compound & space group & case & functional & remark & result \\
\hline
MnPb$_{4}$ & Fmmm, no. 69 & +2% (001) biaxial strain, out-of-plane dimension fixed & r²SCAN & not the ground state & largest atomic spin magnetic moment 3.992 μB; E(ε) − E(0) 6.805 meV/atom; direction-averaged in-plane stress σ$_{ip}$ (positive for tension) 1.898 GPa \\
InCrBF$_{6}$ & P1, no. 1 & 120° magnetic spiral & LDA+U & - & largest atomic spin magnetic moment 3.778 μB; E − E(FM start) -0.104 meV per Cr atom \\
U2N2Te & I4/mmm & - & HSE06 & - & largest atomic spin magnetic moment 1.537 μB \\
cubic CsMnCl$_{3}$ & - & - & PBE0 & - & largest atomic spin magnetic moment 4.530 μB \\